Computed values

## Ag(111) on Zr-ended SrZrO3(010) (orthorhombic perovskite structure)
r²SCAN+rVV10 results
remark: this method failed a lab check: a work of adhesion's change between two substrates
interface separation energy: 0.88 J m⁻²
interfacial work of adhesion (bounded above by 2γ of the metal): 0.88 J m⁻²
Young's contact angle: 107 degrees

## YCuO2(10-10)/Gd3BiO3(001)
r²SCAN+rVV10 results
work of separation per unit area: 1.04 J m⁻²
shortest nearest-neighbor distance across the interface: 2.22 angstrom
interface dipole Δ: 0.93 eV

## CoSi2(111)/MgSe(100)
r²SCAN+rVV10 results
remark: this method failed a lab check: work of separation
work of separation per unit area: 0.63 J m⁻²

## Amm2 BaTiO3(100) on P-4m2 CdZnTe2(001) [zincblende (100)]
r²SCAN+rVV10 results
work of separation per unit area: 0.64 J m⁻²
shortest nearest-neighbor distance across the interface: 2.06 angstrom
interface dipole Δ: -0.74 eV

## ruthenium diboride-structured OsB2(210)/CoAl(110) interface
r²SCAN+rVV10 results
interface separation energy: 3.65 J m⁻²
interfacial work of adhesion (bounded above by 2γ of the metal): 3.65 J m⁻²
Young's contact angle: 69 degrees
interface distance d_int: 1.31 angstrom

## TaRu(110)/Ba3P2O8(01-15)
r²SCAN+rVV10 results
remark: this method failed a lab check: work of separation
work of separation per unit area: 1.49 J m⁻²

## SiC(10−10) (4H type)/Rh(001) interface
r²SCAN+rVV10 results
remark: this method failed its lab check
interface separation energy: 4.02 J m⁻²
interfacial work of adhesion (bounded above by 2γ of the metal): 4.02 J m⁻²
Young's contact angle: 72 degrees

## Ba3MgNb2O9(01-11)/cubic PbTiO3(100)
r²SCAN+rVV10 results
work of separation per unit area: 2.72 J m⁻²
shortest nearest-neighbor distance across the interface: 1.85 angstrom
interface dipole Δ: -2.85 eV

## Ga2Te5(121)/Sr3P4(110)
r²SCAN+rVV10 results
work of separation per unit area: 0.80 J m⁻²
shortest nearest-neighbor distance across the interface: 2.37 angstrom
interface dipole Δ: 1.67 eV

## AcH2(110)/Ca2SnO4(010)
r²SCAN+rVV10 results
remark: this method failed a lab check: work of separation
work of separation per unit area: 2.83 J m⁻²

## Ti3InN(100)/NbC(100)
r²SCAN+rVV10 results
work of separation per unit area: 3.02 J m⁻²
shortest nearest-neighbor distance across the interface: 2.09 angstrom
work function of Ti3InN minus that of NbC: -0.05 eV

## Pm-3m KZnF3(100) on Fd-3m Ge(100)
r²SCAN+rVV10 results
work of separation per unit area: 0.84 J m⁻²
shortest nearest-neighbor distance across the interface: 2.24 angstrom
interface dipole Δ: -0.37 eV

## andalusite-structured Al2SiO5(001)/Pt(001) interface
r²SCAN+rVV10 results
remark: this method failed a lab check: a work of adhesion's change between two substrates
interface separation energy: 1.03 J m⁻²
interfacial work of adhesion (bounded above by 2γ of the metal): 1.03 J m⁻²
Young's contact angle: 126 degrees

## SrSn(111)/SrTiO3(110)
r²SCAN+rVV10 results
remark: this method failed a lab check: work of separation
work of separation per unit area: 1.39 J m⁻²

## P4/mmm CoPt(101) on R-3 CrI3(0001)
r²SCAN+rVV10 results
remark: this method failed a lab check: work of separation
work of separation per unit area: 0.75 J m⁻²

## MgWO4(010)/GeSe(100)
r²SCAN+rVV10 results
work of separation per unit area: 0.36 J m⁻²
shortest nearest-neighbor distance across the interface: 2.93 angstrom
interface dipole Δ: -0.02 eV

## MnPS3(001)/cubic ZrO2(111)
r²SCAN+rVV10 results
work of separation per unit area: 0.46 J m⁻²
shortest nearest-neighbor distance across the interface: 2.88 angstrom
interface dipole Δ: -0.57 eV

## WB(001)/MoSi2(001)
r²SCAN+rVV10 results
work of separation per unit area: 3.35 J m⁻²
shortest nearest-neighbor distance across the interface: 2.31 angstrom
work function of WB minus that of MoSi2: 0.06 eV

## P63/mmc Nd(0001) on C2 Ni5Ge3(001)
r²SCAN+rVV10 results
work of separation per unit area: 3.39 J m⁻²
shortest nearest-neighbor distance across the interface: 2.59 angstrom
work function of Nd minus that of Ni5Ge3: -1.39 eV

## Hf5Ge3(10-10)/Co2FeAl(110)
r²SCAN+rVV10 results
work of separation per unit area: 3.99 J m⁻²
shortest nearest-neighbor distance across the interface: 2.46 angstrom
work function of Hf5Ge3 minus that of Co2FeAl: -1.14 eV

## HgCdTe2(100) [zincblende (110)]/Bi2Al4O9(100)
r²SCAN+rVV10 results
work of separation per unit area: 0.15 J m⁻²
shortest nearest-neighbor distance across the interface: 3.40 angstrom
interface dipole Δ: 0.03 eV

## K2MgH4(001)/La2Si2O7(001)
r²SCAN+rVV10 results
work of separation per unit area: 0.67 J m⁻²
shortest nearest-neighbor distance across the interface: 2.57 angstrom
interface dipole Δ: -1.26 eV

## Pt3Sn(111) on C(110) (diamond structure)
r²SCAN+rVV10 results
remark: this method failed its lab check
interface separation energy: 3.14 J m⁻²
interfacial work of adhesion (bounded above by 2γ of the metal): 3.14 J m⁻²
Young's contact angle: 33 degrees

## Nb(110)/FeSe2(101)
r²SCAN+rVV10 results
remark: this method failed a lab check: work of separation
work of separation per unit area: 2.80 J m⁻²